DFT results

Formula	Case	Functional	Mean Born charge of gallium [e]	Mean Born charge of zirconium [e]	Mean Born charge of oxygen [e]
polar orthorhombic ZrO2 (space group 29) with cation-site Ga at 6.25% and compensating O vacancies on 1.56% of the O sublattice	(001) film at +1% biaxial strain, one quasi-random Zr30Ga2O63 cell	r²SCAN+rVV10	3.48	5.34	-2.65